* zinc-blende SiGe [F-43m], -2% uniaxial strain along [111]: PBEsol (remark: doubtful: the gap is so narrow that the bands may be inverted) directionally averaged hole effective mass (harmonic mean) 0.153 mₑ
* SnSi3O8 [C2], +3% uniaxial strain along [010], other dimensions held: PBEsol (remark: doubtful) directionally averaged hole effective mass (harmonic mean) 4.913 mₑ
* SbAlO$_{3}$ [P4mm], under 1 GPa pressure: rev-vdW-DF2 directionally averaged hole effective mass (harmonic mean) 0.441 mₑ
* ordered In$_{0.8}$Ga$_{0.2}$P [Imm2]: PBEsol directionally averaged hole effective mass (harmonic mean) 0.132 mₑ
* BaPb$_{7}$Zn$_{4}$S$_{12}$ [Pm]: PBE directionally averaged hole effective mass (harmonic mean) 0.375 mₑ
* MoSSe, two-dimensional (2D) nanosheet, uniaxially strained in-plane by -0.75%, normal to a shortest lattice vector: PBE (remark: doubtful) directionally averaged hole effective mass (harmonic mean) 0.668 mₑ
* ScYAl2O6 [R3]: mBJ (remark: doubtful) directionally averaged hole effective mass (harmonic mean) 1.248 mₑ
* BiIn$_{3}$O$_{6}$ [R3], +1.2% (11$\bar{2}$0) biaxial strain: PBE (remark: doubtful) directionally averaged hole effective mass (harmonic mean) 2.523 mₑ
* wurtzite cuprous chloride [P6$_{3}$mc], uniaxial [1$\bar{1}$00] strain of +0.8%: GFN1-xTB (tight binding) directionally averaged hole effective mass (harmonic mean) 2.678 mₑ, E$_{strain}$ 0.147 meV/atom, uniaxial stress σ (positive in tension) 0.288 GPa [measured: unstrained CuCl (F-43m): hole mass = 2.01 m_e (from emission band temperature shift, exciton-electron collision emission)]
* MgZn7O8 [Amm2]: PBEsol directionally averaged hole effective mass (harmonic mean) 0.481 mₑ
* indium sesquioxide (In$_{2}$O$_{3}$) [Fdd2]: r2SCAN directionally averaged hole effective mass (harmonic mean) 1.151 mₑ
* CsPbBrCl$_{2}$ perovskite [P4/mmm], -2% (100) biaxial strain: r2SCAN directionally averaged hole effective mass (harmonic mean) 0.179 mₑ, E$_{strain}$ 6.660 meV/atom, ⟨σ$_{∥}$⟩ (tension positive) -1.356 GPa
* zinc-blende aluminum nitride: RPBE (remark: doubtful) directionally averaged hole effective mass (harmonic mean) 0.664 mₑ
* rhombohedral RbGeI3 [R3m]: PBEsol (remark: doubtful: the gap is so narrow that the bands may be inverted) directionally averaged hole effective mass (harmonic mean) 0.031 mₑ
* Ag$_{6}$Cl$_{5}$I [Cmmm]: PBEsol directionally averaged hole effective mass (harmonic mean) 0.482 mₑ
* TiO2(B) [C2/m], +1.5% uniaxial strain along [010], other dimensions held: PBEsol (remark: doubtful) directionally averaged hole effective mass (harmonic mean) 4.073 mₑ [measured: unstrained TiO2 (anatase, I41/amd): hole mass = 0.8 m_e]
* ordered MoS$_{0.5}$Se$_{1.5}$ [P$\bar{6}$m2], +0.75% (0001) biaxial strain: GFN1-xTB (tight binding) (remark: doubtful: it relaxed to a cell whose proportions differ from the given one's by over 8%) directionally averaged hole effective mass (harmonic mean) 1.493 mₑ, E$_{strain}$ 1.084 meV/atom, ⟨σ$_{∥}$⟩ (tension positive) 1.163 GPa
* strontium orthotellurate (Sr$_{3}$TeO$_{6}$) [R$\bar{3}$]: PBEsol directionally averaged hole effective mass (harmonic mean) 1.987 mₑ, Voigt–Reuss–Hill shear modulus 41.91 GPa, VRH Young's modulus 110.5 GPa, Hill-averaged Poisson ratio 0.319, longitudinal sound velocity v$_{l}$ (polycrystalline) 5.385 km s⁻¹
* rock-salt LiCl [Fm-3m], +1.5% biaxial strain in the (110) plane: r2SCAN (remark: doubtful) directionally averaged hole effective mass (harmonic mean) 1.171 mₑ
* Na2PdC2 [P-3m1], +2.4% biaxial strain in the (0001) plane: GLLB-SC (remark: doubtful) directionally averaged hole effective mass (harmonic mean) 0.800 mₑ
* YSi$_{2}$NbO$_{8}$ [I$\bar{4}$m2]: r2SCAN directionally averaged hole effective mass (harmonic mean) 2.491 mₑ
* In$_{2}$Al$_{2}$S$_{5}$O [C2], uniaxially strained by +2% along [100], zero transverse strain: r2SCAN directionally averaged hole effective mass (harmonic mean) 0.632 mₑ, E$_{strain}$ 3.237 meV/atom, uniaxial stress σ (positive in tension) 2.804 GPa
* HfGeZrTiO8 [I-4], +0.8% biaxial strain in the (001) plane: r2SCAN directionally averaged hole effective mass (harmonic mean) 2.230 mₑ, E$_{strain}$ 1.694 meV/atom, ⟨σ$_{∥}$⟩ (tension positive) 3.726 GPa
* ordered Ge$_{0.7}$Si$_{0.3}$ [R3m]: PBE directionally averaged hole effective mass (harmonic mean) 0.078 mₑ